First-principles data

According to GGA-PBEsol, a 3-atom antimony cluster supported on β-Si3N4(10-10) bearing 4.5 NH2 and 4.5 NH per square nanometre (unreacted with the surface) (remark: the same calculation in r2SCAN+rVV10 missed its lab check) has an energy of the heaped or upright form relative to the flat-lying form of -0.11 eV.
According to GGA-PBEsol, a 6-atom Sb cluster on TiN(111), with a full layer of O in the places of the next N (unreacted with the surface) (remark: the same calculation in r2SCAN+rVV10 missed its lab check; an idealized termination; the flat form isn't level) has an energy of the heaped or upright form relative to the flat-lying form of -1.84 eV.